Computed values

orthorhombic HfZr₂O₅Te (Pmmn, No. 59) by r²SCAN+rVV10 → exfoliation energy 23.6 meV Å⁻²
monoclinic B₂CN₂ (Pm, No. 6) by r²SCAN+rVV10 → exfoliation energy 23.3 meV Å⁻²